Computed values

* NiAu6 (space group R-3m): PET-OMat-S (machine-learned potential) softest optical mode frequency at q = 0 (negative if unstable) 40.79 cm-1
* Cu4IrNiAl6 (space group P4mm, No. 99): SevenNet-l3i5 (machine-learned potential) softest optical mode frequency at q = 0 (negative if unstable) 41.47 cm-1
* Mg2Sc2Ti (space group I4/mmm, No. 139): DFT-PBEsol softest optical mode frequency at q = 0 (negative if unstable) 131.5 cm-1
* Ir4Zn5 (space group I4/mmm, No. 139): PET-OMat-S (machine-learned potential) softest optical mode frequency at q = 0 (negative if unstable) -75.96 cm-1
* La3RhS2 (space group I4/mmm, No. 139): PET-OMat-S (machine-learned potential) softest optical mode frequency at q = 0 (negative if unstable) 58.81 cm-1
* TiCo2Al2 (space group R3m): PET-OMat-S (machine-learned potential) softest optical mode frequency at q = 0 (negative if unstable) 67.81 cm-1
* TiTaCo4Ni2 (space group Pmm2, No. 25): PET-OMat-S (machine-learned potential) softest optical mode frequency at q = 0 (negative if unstable) 138.2 cm-1
* magnesium metaborate (MgB2O4) (space group I4/m, No. 87): SevenNet-l3i5 (machine-learned potential) softest optical mode frequency at q = 0 (negative if unstable) 143.2 cm-1
* TaPd2Au (space group R-3m, No. 166): PET-MAD-S 1.6 (machine-learned potential) softest optical mode frequency at q = 0 (negative if unstable) 49.45 cm-1
* V7Ru (space group I4/mmm, No. 139): DFT-PBEsol softest optical mode frequency at q = 0 (negative if unstable) 160.3 cm-1
* VFeCoRh (space group Pmmm, No. 47): PET-OMat-S (machine-learned potential) softest optical mode frequency at q = 0 (negative if unstable) 148.9 cm-1
* ordered In0.8Al0.2P0.2Sb0.8 (space group R3m, No. 160): PET-OMAD-S (machine-learned potential) softest optical mode frequency at q = 0 (negative if unstable) 27.07 cm-1
* Mo2Al3 (space group I4/mmm, No. 139): MACE-MPA-0 (machine-learned potential) softest optical mode frequency at q = 0 (negative if unstable) 121.9 cm-1
* NbCu (space group P4/nmm, No. 129): DFT-PBEsol softest optical mode frequency at q = 0 (negative if unstable) 114.0 cm-1
* ordered MnAl0.5In0.5 (space group P4/mmm, No. 123): DFT-PBEsol softest optical mode frequency at q = 0 (negative if unstable) -82.40 cm-1
* tetragonal CaTiO3 (space group I4/mcm): DFT-PBEsol softest optical mode frequency at q = 0 (negative if unstable) -105.4 cm-1
* CdZr3O (space group Cmcm, No. 63): DFT-PBEsol softest optical mode frequency at q = 0 (negative if unstable) 82.97 cm-1
* Mg2Zn2S3Te (space group R3m): SevenNet-l3i5 (machine-learned potential) softest optical mode frequency at q = 0 (negative if unstable) 30.73 cm-1
* NdCu2BiO2Se2 (space group P4mm): MACE-MPA-0 (machine-learned potential) softest optical mode frequency at q = 0 (negative if unstable) 40.47 cm-1
* Ir3Ni3Cu (space group Cm): SevenNet-l3i5 (machine-learned potential) softest optical mode frequency at q = 0 (negative if unstable) 75.53 cm-1
* Mg3Y3AgCuZn (space group P-6, No. 174): PET-OMat-S (machine-learned potential) softest optical mode frequency at q = 0 (negative if unstable) 79.94 cm-1
* Na2LiCoH6 (space group P-3m1, No. 164): DFT (r2SCAN) softest optical mode frequency at q = 0 (negative if unstable) 144.3 cm-1
* RbLiCuSe2 (space group I-4m2, No. 119): DFT-PBEsol softest optical mode frequency at q = 0 (negative if unstable) 76.24 cm-1
* bromoform (CHBr3) (space group P63, No. 173), at 1.5 GPa: HSE06+D3 softest optical mode frequency at q = 0 (negative if unstable) 36.16 cm-1
* C12H16CdN2Te8 (space group C2/m, No. 12): rVV10 softest optical mode frequency at q = 0 (negative if unstable) -28.87 cm-1
* TiWMn4 (space group P-3m1, No. 164): DFT-PBEsol softest optical mode frequency at q = 0 (negative if unstable) 102.3 cm-1
* Ta2WCo5 (space group Pmmm, No. 47): SevenNet-0 (machine-learned potential) softest optical mode frequency at q = 0 (negative if unstable) 53.33 cm-1
* NaCuZrO3 (space group Cmcm, No. 63): SevenNet-0 (machine-learned potential) softest optical mode frequency at q = 0 (negative if unstable) 52.53 cm-1
* CsTlIn2Cl4 (space group P2/m): PET-OMat-S (machine-learned potential) softest optical mode frequency at q = 0 (negative if unstable) -56.56 cm-1
* Sr2Ni2Al (space group Immm, No. 71): MACE-MPA-0 (machine-learned potential) softest optical mode frequency at q = 0 (negative if unstable) 95.04 cm-1
* Ni3Pd (space group Imm2): EAM (force field) softest optical mode frequency at q = 0 (negative if unstable) 97.85 cm-1
* SrTaNO2 (space group Ima2): SevenNet-l3i5 (machine-learned potential) softest optical mode frequency at q = 0 (negative if unstable) -77.56 cm-1